gaseous MoO2Cl(OEt), name: chloro(ethoxo)dioxomolybdenum | r²SCAN-D4//ωB97X-D3(BJ) (remark: not checked against measurements) | vertical ionisation energy (VIE) 10.73 eV | electron affinity at the fixed neutral geometry 0.70 eV | electron affinity (adiabatic) 1.73 eV | anion VDE 2.35 eV
gaseous SiH3(StBu), name: (tert-butanethiolato)silane | PBE0-D3(BJ)//ωB97X-D3(BJ) (remark: not checked against measurements) | vertical ionisation energy (VIE) 8.75 eV | IE_ad 8.48 eV
gaseous MoCpH, name: (cyclopentadienyl)hydridomolybdenum | PBE0-D3(BJ)//ωB97X-D3(BJ) (remark: not checked against measurements; a ground state's spin is unsure) | vertical ionisation energy (VIE) 6.50 eV | IE_ad 6.26 eV | electron affinity at the fixed neutral geometry 0.43 eV | electron affinity (adiabatic) 0.87 eV
gaseous SnH2(NMe2)2, name: bis(dimethylamido)dihydridotin | B2GP-PLYP-D3(BJ)//ωB97X-D3(BJ) (remark: not checked against measurements) | vertical ionisation energy (VIE) 7.89 eV | IE_ad 7.19 eV
gaseous GaMe3(OH2), name: aquatrimethylgallium | ωB97M-V//ωB97X-D3(BJ) (remark: not checked against measurements) | vertical ionisation energy (VIE) 9.09 eV | IE_ad 7.92 eV
gaseous Fe(CO)3(CNMe), name: tricarbonyl(methyl isocyanide)iron | B2GP-PLYP-D3(BJ)//ωB97X-D3(BJ) (remark: not checked against measurements; a ground state's spin is unsure; spin-contaminated) | vertical ionisation energy (VIE) 6.93 eV | IE_ad 6.20 eV | electron affinity at the fixed neutral geometry 0.20 eV | electron affinity (adiabatic) 1.60 eV
gaseous NbH2, name: niobium dihydride | CCSD(T)//ωB97X-D3(BJ) (remark: not checked against measurements; not a one-electron transition, so may not be a spectrum's first strong band) | vertical ionisation energy (VIE) 7.58 eV
gaseous ZrClI, name: chloroiodozirconium | PBE0-D3(BJ)//ωB97X-D3(BJ) (remark: not a one-electron transition, so may not be a spectrum's first strong band) | vertical ionisation energy (VIE) 7.40 eV
gaseous MoClBr4, name: tetrabromochloromolybdenum | CCSD(T)//ωB97X-D3(BJ) (remark: not checked against measurements) | vertical ionisation energy (VIE) 8.84 eV | electron affinity at the fixed neutral geometry 3.42 eV | electron affinity (adiabatic) 4.21 eV | anion VDE 4.20 eV
gaseous SiCl3(OH), name: trichloro(hydroxy)silane | PBE0-D3(BJ)//ωB97X-D3(BJ) (remark: not checked against measurements) | vertical ionisation energy (VIE) 11.36 eV | IE_ad 11.00 eV | electron affinity (adiabatic) 0.55 eV | anion VDE 2.82 eV
gaseous ZrCpMe3, name: (cyclopentadienyl)trimethylzirconium | PBE0-D3(BJ)//ωB97X-D3(BJ) (remark: not checked against measurements) | vertical ionisation energy (VIE) 8.55 eV | IE_ad 8.02 eV | electron affinity (adiabatic) 0.07 eV | anion VDE 0.62 eV
gaseous In(O2CH)2, name: bis(formato)indium | B2GP-PLYP-D3(BJ)//ωB97X-D3(BJ) (remark: not checked against measurements) | vertical ionisation energy (VIE) 8.63 eV | IE_ad 7.48 eV | electron affinity at the fixed neutral geometry 2.09 eV | electron affinity (adiabatic) 2.93 eV | anion VDE 3.64 eV
gaseous YH(OEt)2, name: diethoxohydridoyttrium | ωB97M-V//ωB97X-D3(BJ) (remark: not checked against measurements) | vertical ionisation energy (VIE) 8.95 eV | IE_ad 8.29 eV | electron affinity at the fixed neutral geometry 0.18 eV | electron affinity (adiabatic) 0.44 eV | anion VDE 0.61 eV
gaseous SbH, name: antimony monohydride | r²SCAN-D4//ωB97X-D3(BJ) (remark: not checked against measurements) | vertical ionisation energy (VIE) 8.84 eV | IE_ad 8.85 eV | electron affinity at the fixed neutral geometry 1.21 eV | electron affinity (adiabatic) 1.23 eV | anion VDE 1.22 eV
gaseous TaMe, name: methyltantalum | PBE0-D3(BJ)//ωB97X-D3(BJ) (remark: not checked against measurements) | vertical ionisation energy (VIE) 6.71 eV | IE_ad 6.69 eV | electron affinity at the fixed neutral geometry 0.62 eV | electron affinity (adiabatic) 0.68 eV | anion VDE 0.76 eV
gaseous Ir(CO), name: carbonyliridium | CCSD(T)//ωB97X-D3(BJ) (remark: not checked against measurements) | vertical ionisation energy (VIE) 8.74 eV | IE_ad 8.68 eV
gaseous GaMe2(SH), name: dimethyl(sulfanyl)gallium | B2GP-PLYP-D3(BJ)//ωB97X-D3(BJ) (remark: not checked against measurements) | vertical ionisation energy (VIE) 9.51 eV | IE_ad 8.89 eV | electron affinity (adiabatic) 0.15 eV | anion VDE 1.09 eV
gaseous Ge(NH2)4, name: tetraaminogermane | B2GP-PLYP-D3(BJ)//ωB97X-D3(BJ) (remark: not checked against measurements) | vertical ionisation energy (VIE) 9.07 eV | IE_ad 8.53 eV
gaseous Si(NMe2)(OMe)3, name: (dimethylamino)trimethoxysilane | r²SCAN-D4//ωB97X-D3(BJ) (remark: not checked against measurements) | vertical ionisation energy (VIE) 8.04 eV | IE_ad 7.40 eV
gaseous BCl2(AsH3), name: (arsine)dichloroboron | B2GP-PLYP-D3(BJ)//ωB97X-D3(BJ) (remark: not checked against measurements) | vertical ionisation energy (VIE) 6.48 eV | IE_ad 5.91 eV | electron affinity at the fixed neutral geometry 0.24 eV | electron affinity (adiabatic) 1.09 eV | anion VDE 2.06 eV
gaseous InMe(OH)2, name: dihydroxo(methyl)indium | ωB97M-V//ωB97X-D3(BJ) (remark: not checked against measurements) | vertical ionisation energy (VIE) 10.64 eV | IE_ad 9.54 eV | electron affinity (adiabatic) 0.76 eV | anion VDE 1.72 eV
gaseous Mo(O2CH)2, name: bis(formato)molybdenum | ωB97M-V//ωB97X-D3(BJ) (remark: not checked against measurements) | vertical ionisation energy (VIE) 8.52 eV | IE_ad 7.93 eV | electron affinity at the fixed neutral geometry 0.41 eV
gaseous Si(OtBu), name: (tert-butoxo)silicon | PBE0-D3(BJ)//ωB97X-D3(BJ) (remark: not checked against measurements) | vertical ionisation energy (VIE) 6.46 eV | IE_ad 5.98 eV | electron affinity at the fixed neutral geometry 0.34 eV | electron affinity (adiabatic) 0.51 eV | anion VDE 0.64 eV
gaseous SiCl2Br, name: bromodichlorosilyl radical | CCSD(T)//ωB97X-D3(BJ) (remark: not checked against measurements) | vertical ionisation energy (VIE) 8.95 eV | electron affinity at the fixed neutral geometry 2.00 eV | electron affinity (adiabatic) 2.99 eV | anion VDE 3.80 eV